triclinic Li1 Mo1 S2 in P-1, #2, Cl on the S site (site 3 of 4), 1 in 24 | r²SCAN | a 6.275 Å | b lattice parameter 6.634 Å | lattice parameter c 6.790 Å | average bond length at the dopant site (6 nearest neighbors) 2.608 Å | relative variation of the volume per atom 0.270 %
rhombohedral CeC3O6H3 in R3m, #160, neutral H-site vacancy, 26-atom cell | HSE | total magnetic moment per cell 1 Bohr magnetons | largest local spin magnetic moment μ_spin 0.947 Bohr magnetons